Simulation summary

[DFT-r2SCAN] C at the Σ5(001) twist GB in fcc Cu, interstitial, 3.13 solute atoms per nm² (remark: the solute changed the boundary's structure): shortest carbon-copper distance = 2.10 Å, carbon solute charge by Bader partitioning = -1.07 e, grain boundary expansion relative to the clean boundary, measured along the boundary normal = 0.09 Å
[r2SCAN+rVV10] tetragonal polymorph of Hf0.5Zr0.5O2 (P42/nmc), clamped to the polar phase's (011) plane at 0% biaxial strain, in its own lowest orientation, one quasi-random Hf16Zr16O64 cell: Born effective charge Z* of Hf (average) = 5.30 e, Born effective charge Z* of Zr (average) = 5.38 e, Born effective charge Z* of O (average) = -2.67 e
[DFT-r2SCAN] amorphous In-Ga oxide (In:Ga = 1:5), O atom (bonded to 2 In and 1 Ga; 3.40 Å from the defect) at an O vacancy holding two H (charge 0; as two H on metals; the missing O was bonded to 1 In and 3 Ga; nearest metals Ga at 2.1 Å, Ga at 2.1 Å, In at 2.3 Å, Ga at 2.8 Å and In at 3.5 Å) (remark: such values missed their lab check; a learned potential made the glass): ¹⁷O quadrupole coupling constant (C_Q) = 5.53 MHz, asymmetry parameter of the nuclear quadrupole interaction = 0.66
[r2SCAN+rVV10] SiH2(NHtBu)2 adsorbed on hydroxylated monoclinic HfO2(-111), with 2.3 terminal OH, 2.3 bridging OH and 2.3 H2O per nm², coverage 0.76 per nm², intact: surface distortion energy = 0.20 eV, adsorbate deformation energy = 0.18 eV, interaction energy between the deformed adsorbate and the deformed surface = -1.60 eV, nonlocal dispersion contribution to the adsorption energy = -0.64 eV